Computed values

crystal & theory & remark & log10 of the desorption rate constant in s⁻¹ (200 °C) & log10 of the desorption rate constant in s⁻¹ (300 °C) & log10 of the desorption rate constant in s⁻¹ (400 °C) \\
\hline
CH$_2$CHNCH$_2$ on Al-terminated Ni$_2$Al$_3$(10$\bar{1}$1) & detailed balance with unit sticking on rev-vdW-DF2 & this method missed its lab check on binding energies & -14.9 & -9.0 & -4.9 \\
AlBr$_2$I on Al-terminated D0₂₃-ZrAl$_3$(110) & detailed balance with unit sticking on rev-vdW-DF2 & this method missed its lab check on binding energies & -8.4 & -4.0 & -0.9 \\
SiF$_2$I$_2$* on Co/Si-terminated CoSi$_2$(110) & detailed balance with unit sticking on rev-vdW-DF2 & this method missed its lab check on binding energies & 8.9 & 10.2 & 11.1 \\
NH$_3$* on Al/Ru-terminated RuAl(110) & detailed balance with unit sticking on RPBE//rev-vdW-DF2 & the same calculation in rev-vdW-DF2 missed its lab check on binding energies & 9.6 & 10.5 & 11.1 \\